Q: What does DFT-HSE06 give for VMoSn3Te10 (vanadium molybdenum tin telluride) (space group Cm)?
A: The net magnetization is 0.16 μB/atom.

Task: estimate the r2SCAN+rVV10 result for a (0001) slab of MgMn2F6 (magnesium manganese fluoride) (space group R-3) (10.1 Å film).
Answer: net magnetization 1.11 μB/atom

Task: estimate the DFT-r2SCAN result for a (11-20) slab of IrCo2Pt intermetallic (space group R-3m) (13.2 Å film).
Answer: net magnetization 1.26 μB/atom

Task: estimate the DFT-r2SCAN result for Mn12SiGe3 (space group Pm-3m) (remark: doubtful: the cells may be in different spin or electronic states, so their differences needn't come from the stated change).
Answer: net magnetization 1.79 μB/atom

Q: What does DFT (LDA) give for the (100) surface of Cs2NiCl5 (space group I4mm) (18.0 Å film)?
A: The net magnetization is 0.12 μB/atom.

Task: estimate the vdW-DF2 result for the (100) surface of MnFe7 (space group I4/mmm) (9.9 Å film).
Answer: net magnetization 2.15 μB/atom

Task: estimate the DFT-r2SCAN result for a (001) slab of GdLuO3 (gadolinium lutetium oxide) (space group Pnma) (11.2 Å film).
Answer: net magnetization 1.40 μB/atom

Task: estimate the HISS result for a (110) slab of Y2V2O7 (yttrium vanadium oxide) (space group C2/m) (10.7 Å film).
Answer: net magnetization 0.18 μB/atom

Task: estimate the optPBE-vdW result for a (100) slab of RhCo2 intermetallic (space group P4/nmm) (10.3 Å film).
Answer: net magnetization 1.19 μB/atom

Q: What does DFT-r2SCAN give for the (0001) surface of Fe4Co3 (space group R-3m) (11.3 Å film)?
A: The net magnetization is 2.43 μB/atom.

Task: estimate the DFT-r2SCAN result for MnRuCoSn intermetallic (space group F-43m).
Answer: net magnetization 1.12 μB/atom

Q: What does DFT-r2SCAN give for a (010) slab of La3Mn2N5 (lanthanum manganese nitride) (space group Immm) (5.6 Å film) (remark: not the ground state)?
A: The net magnetization is 0.55 μB/atom.